Computed values

Q: What does HSE06 give for a vacancy of C next to interstitial H in 4H-SiC (P63mc) (in its lowest form at each charge) (remark: it may have changed its form; not checked against measurements)?
A: The ΔE_form (-2% biaxial strain, (001) plane, q = +1, EF at VBM) is -277 meV and the ΔE_form (+2% biaxial strain, (001) plane, q = +1, EF at VBM) is 23 meV.

Q: What does HSE06 give for a nearest-neighbor Vac_Ga–W_In pair in monoclinic ZnGaInO4 (P2/m, #10) (cation-ordered structure, lowest-energy configuration for each charge state) (remark: the supercell may bias an open shell's anisotropy; it may have changed its form; not checked against measurements)?
A: The ΔE_form (-2% biaxial strain, (001) plane, q = +1, EF at VBM) is -226 meV.